{"compound": "monoclinic NbSeCl3", "space_group": "P2/c, No. 13", "method": "r2SCAN with spin–orbit coupling", "remark": "The undoped crystal's own electrons and holes change the coefficient by 10 μV/K or more up to 10¹⁹ per cm³ at 900 K, and the second set's often at heavier doping and lower temperature too. Those values hang on the gap, and on giving electrons and holes the same relaxation time. r2SCAN usually makes a gap too narrow. HSE06 gives these bands a gap of 1.81 eV", "thermoelectric power of the undoped crystal along its lowest-resistivity direction at 600 K [uV/K]": -330, "thermoelectric power of the undoped crystal along its lowest-resistivity direction at 900 K [uV/K]": -250}
{"compound": "orthorhombic Ir2AuZn8", "space_group": "Cmmm, No. 65", "method": "r²SCAN", "zz component of the Ir electric-field-gradient tensor in its principal axis system [×10²¹ V/m²]": -6.55, "electric field gradient asymmetry η at the iridium nucleus": 0.80, "abs(CQ) for Ir [MHz]": 129, "highest Ir NQR frequency [MHz]": 71.2, "zz component of the Au electric-field-gradient tensor in its principal axis system [×10²¹ V/m²]": -17.8, "electric field gradient asymmetry η at the gold nucleus": 0.05}